{"compound": "Bi2TlO4F", "space_group": "#12", "method": "DFT-r2SCAN", "remark": "without LO-TO splitting", "maximum zone-center phonon frequency (no LO-TO splitting) [cm^-1]": 480}
{"compound": "PtAu3", "space_group": "P4/mmm", "method": "DFT-r2SCAN", "remark": "without LO-TO splitting", "maximum zone-center phonon frequency (no LO-TO splitting) [cm^-1]": 157}
{"compound": "AgAsSe", "space_group": "Pnma", "method": "DFT-r2SCAN", "remark": "without LO-TO splitting", "maximum zone-center phonon frequency (no LO-TO splitting) [cm^-1]": 266}
{"compound": "W2TaB2", "space_group": "P4/mbm", "method": "SevenNet-0 (machine-learned potential)", "remark": "without LO-TO splitting", "maximum zone-center phonon frequency (no LO-TO splitting) [cm^-1]": 591}
{"compound": "CsAg2YCl6", "space_group": "#148", "method": "DFT-PBEsol", "remark": "without LO-TO splitting", "maximum zone-center phonon frequency (no LO-TO splitting) [cm^-1]": 251}
{"compound": "TiNb3B4", "space_group": "#8", "method": "DFT-r2SCAN", "remark": "without LO-TO splitting", "maximum zone-center phonon frequency (no LO-TO splitting) [cm^-1]": 658}
{"compound": "MgCd2HgTe4", "space_group": "#111", "system": "P = 3 GPa", "method": "DFT-PBEsol", "remark": "without LO-TO splitting", "maximum zone-center phonon frequency (no LO-TO splitting) [cm^-1]": 275}
{"compound": "YInS3", "space_group": "Cmc21", "method": "HSE06+D3(BJ)", "remark": "without LO-TO splitting", "maximum zone-center phonon frequency (no LO-TO splitting) [cm^-1]": 375}
{"compound": "Ti2In", "space_group": "#63", "system": "-0.75% equibiaxial strain in (001)", "method": "DFT-PBEsol", "remark": "without LO-TO splitting", "maximum zone-center phonon frequency (no LO-TO splitting) [cm^-1]": 278}
{"compound": "TaCoGe", "space_group": "P63mc", "method": "DFT-HSE06", "remark": "without LO-TO splitting", "maximum zone-center phonon frequency (no LO-TO splitting) [cm^-1]": 290}
{"compound": "PtCuS2", "space_group": "#53", "method": "DFT-PBEsol", "remark": "without LO-TO splitting", "maximum zone-center phonon frequency (no LO-TO splitting) [cm^-1]": 433}
{"compound": "AlB3N4", "space_group": "#115", "system": "P = 12 GPa", "method": "DFT-r2SCAN", "remark": "without LO-TO splitting", "maximum zone-center phonon frequency (no LO-TO splitting) [cm^-1]": 1220}
{"compound": "RbAgAlF6", "space_group": "C2", "method": "DFT-HSE06", "remark": "without LO-TO splitting", "maximum zone-center phonon frequency (no LO-TO splitting) [cm^-1]": 618}
{"compound": "Mg3La3Zn2Al", "space_group": "P-62m", "method": "DFT-HSE06", "remark": "without LO-TO splitting", "maximum zone-center phonon frequency (no LO-TO splitting) [cm^-1]": 265}
{"compound": "Cd3HgZn2Te6", "space_group": "#156", "system": "P = 1 GPa", "method": "Stillinger-Weber (force field)", "remark": "without LO-TO splitting", "maximum zone-center phonon frequency (no LO-TO splitting) [cm^-1]": 269}
{"compound": "Ga5NAs4", "space_group": "#82", "method": "MACE-MPA-0 (machine-learned potential)", "remark": "without LO-TO splitting", "maximum zone-center phonon frequency (no LO-TO splitting) [cm^-1]": 365}